Calculated properties

bond cleavage in HCOOH* yielding CHOH* and O* on the (0001) facet of Ru after preadsorption of 1.9 C5H4Et per nm², 1.59 nm² cell / rev-vdW-DF2 (remark: this method missed its lab check on clean surfaces' barriers) / intrinsic activation energy of the surface step, from the adsorbed reactant: 0.71 eV
MoSi2(110) surface step CH2CH(a) → C2H2(a) + H(a) (tetragonal phase, Mo/Si-terminated) / rev-vdW-DF2 (remark: this method missed its lab check) / intrinsic activation energy of the surface step, from the adsorbed reactant: 0.29 eV
CHOH(ads) → COH(ads) + H(ads) on the Mo(110) surface / RPBE//rev-vdW-DF2 / intrinsic activation energy of the surface step, from the adsorbed reactant: 0.05 eV
CH2CHCH(CH2)O(ads) → CH2CH(O)CHCH(ads) + H(ads) on the Ir(111) surface / RPBE//rev-vdW-DF2 / intrinsic activation energy of the surface step, from the adsorbed reactant: 0.62 eV
CFC(O)O(ads) → CC(O)O(ads) + F(ads) on the Rh(211) surface / rev-vdW-DF2 (remark: this method missed its lab check) / intrinsic activation energy of the surface step, from the adsorbed reactant: 0.58 eV
reaction Ti(NH2)(Cp)* → Ti(Cp)* + NH2* on N/Ti-terminated TiN(100) / RPBE//rev-vdW-DF2 / intrinsic activation energy of the surface step, from the adsorbed reactant: 1.56 eV